When the gas-phase DEA reaction CaF2 + e⁻ → CaF + F⁻ is calculated with CCSD(T)//ωB97X-D3(BJ) (remark: not checked against measurements), the reaction threshold energy from thermochemistry at 0 K is 2.72 eV. We ran r²SCAN+rVV10 on the β-Si3N4(0001) surface bearing 6.0 NH2 and 6.0 NH per nm², with adsorbed AsH3 (undissociated, 0.67 molecules/nm²) and found that its smallest interatomic distance between non-bonded adsorbate As and surface N atoms is 3.30 Å and its largest-magnitude change in As-H bond length on adsorption (signed) is 0.008 Å. We ran ωB97M-V/C-PCM//B3LYP-D4 on the aqueous oxidation of the Si-B bond of SiH2(OH)-BH3⁻ (a cluster model of boron-doped silicon) by H2O2 (3 additional explicit water molecules, 1 M etchant, single-step oxidation) (remark: this method missed its lab check; probably too high, as this functional overestimates saddles with a long O-O bond) and found that its Gibbs energy of the transition state relative to the separated reactants (Si-O forms, B-O forms, Si-B breaks, O-O breaks and H transfer, 25 °C) is 136.1 kJ/mol. We ran CCSD(T)//ωB97X-D3(BJ) on the gas-phase ion-pair formation e⁻ + InMe2(nPr) → InMe(nPr)⁺ + CH3⁻ + e⁻ (remark: not checked against measurements) and found that its reaction threshold energy from thermochemistry at 0 K is 8.34 eV. We ran r²SCAN with semicore states on an In atom (bonded to 6 O at 2.08 to 2.29 Å) in a-InGaZnO (In:Ga:Zn = 2:3:1) (defect-free, melt-quenched sample 1) (remark: such values missed their lab check, which had only other elements; a learned potential made the glass) and found that its quadrupole coupling constant C_Q of ¹¹⁵In is -250 MHz. We ran RPBE//rev-vdW-DF2 on the reaction Cu(hfac)* → Cu(CF3C(O)CC(CF3)O)* + H* on Al-terminated θ-CuAl2(001) (hfac: hexafluoroacetylacetonate) (remark: this method puts whole depositions too far uphill) and found that its reaction energy at infinite separation of the adsorbed species is 0.81 eV. When the reaction of H3PO4 with GeCl3–OGeH3 (model compound for GeO2) that cleaves the Ge–O linkage in aqueous solution (3 added explicit waters, c(etchant) = 1 mol/L, along the associative path) is calculated with r²SCAN-D4/SMD//B3LYP-D4 (remark: this method missed its lab check), the Gibbs energy of activation at 25 °C taken as the largest increase from the reactants or any preceding minimum is 54.6 kJ mol⁻¹ and the common logarithm of the transition-state theory (TST) rate per bond per second in 1 molar etchant at 25 °C is 3.2. When the Mg + Fe system (two neutral atoms in free space) (pair potential normalized to the Coulomb repulsion of the bare nuclei, lowest electronic state obtained) is calculated with scalar-relativistic r²SCAN (remark: not checked against measurements), the screening function at an interatomic distance of 0.15 Å is 0.355, the screening function at an interatomic distance of 0.2 Å is 0.270, the screening function at an interatomic distance of 0.25 Å is 0.213, the screening function at an interatomic distance of 0.3 Å is 0.173, the screening function at an interatomic distance of 0.35 Å is 0.136 and the screening function at an interatomic distance of 0.4 Å is 0.107. When the tetragonal (P42/nmc) phase of ZrO2 doped with Al on 12.5% of cation sites, with 3.12% of the O sites vacant for charge compensation (fully relaxed Zr28Al4O62 supercell, one special quasi-random structure) is calculated with r²SCAN+rVV10 (remark: the tetragonal cell is distorted, and is tetragonal only on average), the average effective coordination number of Al is 4.3, the average bond length of Al is 1.826 Å, the average effective coordination number of Zr is 6.6, the average bond length of Zr is 2.143 Å, the average effective coordination number of O is 3.1 and the average bond length of O is 2.087 Å. We ran CCSD(T)//ωB97X-D3(BJ) on Hf(OH)3⁻ formation through loss of neutral OH in DEA to gaseous Hf(OH)4 (remark: not checked against measurements) and found that its reaction threshold energy from thermochemistry at 0 K is 5.11 eV. When the aqueous cleavage of the In-O bond of In(OH)2(H2O)-OGa(OH)2(H2O) (a cluster model of an oxide of In, Ga, Zn or Sn, such as IGZO or ITO) by H2O2 (keeping its O-O bond) (explicit solvation by 3 further H2O, 1 mol dm⁻³ etchant, mechanism in which the metal first coordinates the new ligand) is calculated with r²SCAN-D4/SMD//B3LYP-D4 (remark: this method missed its lab check; includes the metal's uptake of water; the metal may hold too few waters; forms with a further bridge, which can be much lower, were left out), the ΔG of the reactant complex vs. separated reactants (25 °C) is -48.5 kJ mol⁻¹, the activation free energy from the separated reactants to the first transition state (In–O bond formation) at 25 °C is -36.0 kJ mol⁻¹, the ΔG for forming the first intermediate, with the bond unbroken and a new non-water ligand on the metal, from the separate reactants at 25 °C is -52.2 kJ mol⁻¹, the relative Gibbs energy of TS2 (2 H transfers, 25 °C, separated reactants = 0) is -50.6 kJ mol⁻¹, the ΔG(IM2) relative to isolated reactants (bond unbroken, new metal-bound group other than H₂O, T = 25 °C) is -58.3 kJ mol⁻¹ and the ΔG(TS3, In–O cleavage) vs. separated reactants at 25 °C is -15.8 kJ mol⁻¹. When the reaction MoCl5 → MoCl4* + Cl* at a full inhibitor layer of pentanenitrile (bound by BuCN → C5H8N* + ½ H2; 2.7 per nm²), less one molecule per cell, on bare W(110) (1.48 nm² cell) is calculated with optB88-vdW//r²SCAN+rVV10 (remark: not checked against measurements; other bonds change too), the reaction energy from the separated reactants to the adsorbed products is -5.72 eV. We ran RPBE//rev-vdW-DF2 on Cp(ads) → cyclo[CCHCHCHCH](ads) + H(ads) on CoAl(110) (Al/Co termination) and found that its activation energy from the adsorbed reactant is 0.66 eV. When the reaction In(CH3)3(g) + H* → In(CH3)2* + CH4(g) (exchange with a surface group; the molecule's C atom bonds to the surface group's H atom, and the rest of the molecule stays on the surface) at a surface Al atom on H/AlN(0001) (θ(H) = 3/4, in-plane cell area 1.00 nm²) is calculated with r²SCAN+rVV10 (remark: other bonds change too), the zero-point correction to ΔE_rxn, from the separated reactants to the separated products is 0.12 eV. When Ti at the symmetric [1-100] tilt grain boundary with (11-24) boundary plane in hcp Ru (solute swapped for a Ru atom 1.8 Å from the plane of the boundary, one per 0.65 nm² of boundary area) is calculated with DFT (r2SCAN) (remark: this method missed its lab check), the E_seg relative to a substitutional site in bulk Ru (negative if bound) is -0.34 eV. We ran r²SCAN+rVV10//rev-vdW-DF2 on Ni(PF3)3 adsorbed on the Si-precovered (13.0 nm⁻²), Ni/Si-terminated (111) surface of NiSi (periodic surface cell of 1.54 square nanometres) (remark: the same calculation in rev-vdW-DF2 missed its lab check on clean surfaces; the search may have missed a lower arrangement of the layer) and found that its ΔE_form (ref. Ni(s), HF(g), PH3(g), H2(g)) is -7.47 eV and its change in adsorption energy relative to the clean surface (positive = weaker binding) is 0.23 eV. We ran LAK ΔSCF on r²SCAN geometries on a Hf atom (bonded to 5 O at 2.02 to 2.13 Å and 1 N at 2.13 Å; bonded to the added N; 2.9 Å into the monoclinic HfO2(010) from the electrode's outer plane) at N on O's site (1.7 Å into the monoclinic HfO2(010) from the electrode's outer plane) in a stack of sandwich of m-phase HfO2(010) between tungsten (110) slabs (oxygen content raised by 5.6 atoms per nm²) (remark: atoms' shifts narrowly missed their lab check; one small model of the interface; the shift's zero is unsure by a few tenths of an eV; the frozen core made Hf's shifts 21% too large in test molecules) and found that its hafnium 4f core-electron binding energy relative to its average between 3 and 5.5 Å from the metal in defect-free monoclinic HfO2(010) is -0.36 eV. We ran r²SCAN+rVV10 on Lu-doped anatase TiO2 with 1 Lu on the Ti sublattice and 1 H at interstitial sites per 8 f.u. (most stable configuration found, cell and ions fully relaxed, Cm symmetry) (remark: not checked against measurements) and found that its average Ti bond length is 1.941 Å, its d_min of Ti bonds is 1.856 Å, its effective CN of Ti atoms is 5.7, its largest titanium shift from the ideal position is 0.22 Å, its average Lu bond length is 2.152 Å and its d_min of Lu bonds is 2.076 Å. When Al(CH3O)Cl2(ads) on Al3Ta(110) with Al termination is calculated with RPBE//rev-vdW-DF2 (remark: the same calculation in rev-vdW-DF2 missed its lab check), the adsorption energy E_ads (negative = bound) is -1.86 eV and the E_form (ref. Al(s), CH4(g), H2O(g), HCl(g), H2(g)) is -3.16 eV. When the decomposition of surface-bound CH3CH2CH to surface-bound CH3CH2C and hydrogen adatom on Pt(111) is calculated with optB88-vdW//rev-vdW-DF2 (remark: not checked against measurements), the reaction energy at infinite separation of the adsorbed species is -0.70 eV. We ran DFT (r2SCAN) on an O atom (bonded to 3 In and 1 Ga; 3.69 Å from the defect) at an O vacancy (charge 0; the missing O was bonded to 2 In and 1 Ga; nearest metals In at 1.7 Å, In at 1.8 Å, Ga at 2.2 Å, In at 3.6 Å and Zn at 3.8 Å) in amorphous In-Ga-Zn oxide (In:Ga:Zn = 10:1:1) (remark: not checked against measurements; a learned potential made the glass; it may ionize in a larger cell; with the core hole its sign may differ) and found that its initial-state O 1s binding energy relative to the average for oxygen in the defect-free film is 0.08 eV and its initial-state contribution to the O 1s binding energy shift, referenced to the same atom with no defect present is -0.08 eV. When the initial uptake of tetrakis(tert-butoxo)hafnium after the inhibitor pyridine (100 Pa; a layer with a one-molecule gap in each cell wherever it stays) on bare Cu(111) surface relative to amorphous HfO2 with 6.7 OH nm⁻² (precursor partial pressure 10 Pa) is calculated with transition-state theory on r²SCAN+rVV10 (no better than guessing on published processes) (remark: this method missed its lab check on sticking probabilities; first steps on ideal surfaces, not a film's selectivity; one patch of a glass that a learned potential made; this approach missed its lab check on selectivity; uptake on Cu(111) is rough), the log10 of the ratio of the uptake rate on Cu(111) to that on HfO2 at 150 °C is -17.1 and the log10 of the ratio of the uptake rate on Cu(111) to that on HfO2 at 250 °C is -15.7. When the ligand transfer F* + Al(CH3)3 → CH3* + AlF(CH3)2, which hands CH3 to a top Al atom (originally bonded to 6 F) on (01-12) surface of α-AlF3 at its hexacoordinate site (in-plane supercell area: 1.92 nm2) is calculated with r²SCAN+rVV10 (remark: this method missed its lab check on barriers; a higher saddle may lie on the way; a lower path may exist; much of the barrier may be the way back from a partly reacted state; the saddle may be that of another motion), the activation barrier relative to the adsorbed state is 1.71 eV, the E_TS − E_separated reactants is -0.23 eV, the transition-state energy relative to the adsorbed products is 1.82 eV and the overall activation barrier including product desorption (maximum energy increase from any state to a subsequent one) is 2.04 eV. When O on C's site next to a vacancy of Si in 3C-SiC (space group F-43m) (3C polytype, charge -1, spin 1/2, about Cs symmetry, nucleus: Si with 4 C at 1.83 to 1.91 Å, 1.83 Å from the atom with the most spin) is calculated with PBEsol on HSE06 geometries (remark: not a gapped ground state in this method; the isotropic part lacks core polarization), the Fermi-contact hyperfine coupling a for silicon-29 is 21.6 MHz and the anisotropic ²⁹Si hyperfine constant b (A∥ = a + 2b) is 0.36 MHz. We ran HSE06 on r²SCAN geometries on an In atom (bonded to 5 O; 2.51 Å from the defect) at interstitial H (charge -1; as a hydroxyl; nearest metals In at 2.5 Å, In at 2.6 Å, Zn at 2.6 Å, Zn at 2.8 Å and In at 2.9 Å) in a-InGaZnO (In:Ga:Zn = 1:1:2) (remark: such values missed their lab check, which had only other elements; a learned potential made the glass; metals trap two of the electrons, and in HSE06 such forms are almost never as stable as charge +1) and found that its quadrupole coupling constant C_Q of ¹¹⁵In is 157 MHz. We ran ωB97M-V//r²SCAN+rVV10 on the reaction Hf(CH3COO)4* + 4 H* (on O) → Hf vacancy holding 4 H + Hf(CH3COO)4(g) at a top Hf atom (originally bonded to 5 O) on bare amorphous HfO2 (1.19 nm² cell) (remark: not checked against measurements; a state may be metastable; crowded by its periodic images; one patch of a glass that a learned potential made) and found that its etch product desorption energy is 3.77 eV. We ran ωB97M-V/SMD//B3LYP-D4 on the aqueous cleavage of the Si-O bond of SiH(OH)2-OSiH3 (a cluster model of hydrogen silsesquioxane) by water (helped by H3PO4) (3 added explicit waters, c(etchant) = 1 mol/L, along the associative path) (remark: this method missed its lab check; the change with temperature is unreliable) and found that its Gibbs energy of activation at 80 °C taken as the largest increase from the reactants or any preceding minimum is 95.3 kJ mol⁻¹, its common logarithm of the transition-state theory (TST) rate per bond per second in 1 molar etchant at 80 °C is -1.2, its Gibbs energy of activation at 160 °C taken as the largest increase from the reactants or any preceding minimum is 113.0 kJ mol⁻¹ and its common logarithm of the transition-state theory (TST) rate per bond per second in 1 molar etchant at 160 °C is -0.7. We ran r²SCAN on r²SCAN+rVV10 geometries on a freestanding (10-10)-oriented α-Al2O3 (corundum structure, R-3c) film 4 cation layers thick (indices defined for lattice constants 4.8, 4.8, 13.0 Å, nothing adsorbed) (remark: not checked against measurements; the film left that phase as it relaxed, and what it became depends on the search) and found that its surface excess energy per unit area relative to the parent crystal, averaged over both sides is 1.761 J/m2, its energy relative to the bulk α (corundum, R-3c) phase is 845.8 meV per cation and its absolute vacuum-level difference between the two surfaces is 0.00 eV. When an extra Mo atom in silicon-rich hydrogenated amorphous silicon nitride (SiN:H) with 13% H (mean over cells' lowest sites) is calculated with DFT (r2SCAN) (remark: not checked against measurements; the glass is a bond-switching model), the (2+/1+) CTL above the VBM is 0.14 eV and the (1+/0) CTL above the VBM is 0.79 eV. When hexagonal GaN (space group P6_3mc, #186) (hexagonal wurtzite, one-dimensional strain perpendicular to (0001), lateral cell dimensions kept constant) is calculated with DFT (r2SCAN), the in-plane normal stress along [2-1-10] at maximum stress (tension positive) is 5.24 GPa, the in-plane normal stress σ ⊥ [2-1-10] at σ_max (+ for tension) is 5.24 GPa, the shortest interatomic distance d(Ga–N) at the highest stress for pairs that were neighbours before straining is 1.97 Å and the largest separation of initially neighbouring gallium and nitrogen atoms at the highest stress reached is 2.22 Å. When monoclinic (P21/c) HfO2 with Zr on 75% of the cation sites, with the dopants filling adjacent cation planes in turn, normal to the polar phase's b axis (stress-free, Zr24Hf8O64 cell) is calculated with DFT (r2SCAN) (remark: not checked against measurements), the average ion-clamped dielectric constant ε_∞ is 4.78. We ran scalar-relativistic PBE0 on the Co + Re system (two neutral atoms in free space) (lowest-energy electronic solution found, vs. two non-interacting atoms) (remark: not checked against measurements) and found that its pair potential V(r) at r = 0.3 Å is 11003.6 eV, its pair potential V(r) at r = 0.35 Å is 7262.3 eV, its pair potential V(r) at r = 0.4 Å is 4895.9 eV, its pair potential V(r) at r = 0.45 Å is 3411.1 eV, its pair potential V(r) at r = 0.5 Å is 2443.4 eV and its pair potential V(r) at r = 0.6 Å is 1310.3 eV.